DFT results

## tin dioxide (space group P3_221)
MACE-MPA-0 (machine-learned potential) results
relative total energy (Fd-3m phase taken as zero): -125.0 meV/atom

## willemite-II Si3N4 (space group I-43d)
PET-OMAD-S (machine-learned potential) results
relative total energy (Fd-3m phase taken as zero): 7.05 meV/atom

## germanium dioxide (space group Fm-3m)
DFT (PBEsol) results
remark: doubtful: it includes the strain energy of another functional's geometry
relative total energy (Fd-3m phase taken as zero): 442.0 meV/atom

## manganese dioxide (space group Fm-3m)
DFT-LDA results
remark: doubtful
relative total energy (Fd-3m phase taken as zero): 247.7 meV/atom

## rutile molybdenum dioxide (space group P4_2/mnm)
SCAN results
remark: doubtful: it includes the strain energy of another functional's geometry
relative total energy (Fd-3m phase taken as zero): -389.5 meV/atom

## LiIn (space group Pm-3m)
LAK results
remark: doubtful: it includes the strain energy of another functional's geometry
relative total energy (Fd-3m phase taken as zero): 1.65 meV/atom

## β-tin nitride
PBEsol+D3(BJ) results
remark: doubtful: it includes the strain energy of another functional's geometry
relative total energy (Fd-3m phase taken as zero): 200.1 meV/atom

## gold dioxide (space group P4_2/mnm)
MACE-MPA-0 (machine-learned potential) results
relative total energy (Fd-3m phase taken as zero): -112.4 meV/atom

## CdNi2O4 (space group I4_1/amd)
PET-OMat-S (machine-learned potential) results
remark: doubtful: it relaxed to a cell whose proportions differ from the given one's by over 8%
relative total energy (Fd-3m phase taken as zero): -6.32 meV/atom

## inverse spinel magnesium gallate (space group Imma)
GFN1-xTB (tight binding) results
relative total energy (Fd-3m phase taken as zero): -118.8 meV/atom